formula  system  theory  remark  reaction energy at infinite separation of the adsorbed species [eV]
decomposition of adsorbed BN(C(CH3)(NCH3))(CH3) to adsorbed Me-amd and an adsorbed boron atom on Ru(10-11)  Me-amd: N,N'-dimethylacetamidinate  r2SCAN+rVV10//rev-vdW-DF2  not checked against measurements  -0.26
CCHCHCH(O)CC* fragmentation step giving CCHCHCHO* + C2* on an Mo(321) slab  -  rev-vdW-DF2  not checked against measurements  -0.50